Formula, Space group, System, Functional, Remark, "Distance from the Br atom to its nearest neighbour, Zr (charge -2) [Å]", Displacement of the Br atom from the lattice site (charge -2) [Å], "Distance from the Br atom to its nearest neighbour, Zr (charge -3) [Å]", Displacement of the Br atom from the lattice site (charge -3) [Å]
ZrHfO4, P2_1, "Br_O center, chemically ordered alloy, host site 2a with 2 Zr/1 Hf/1 O coordination, d_avg = 2.21 Å", hybrid DFT (HSE06), this charge state isn't settled, 2.51, 0.29, 2.49, 0.28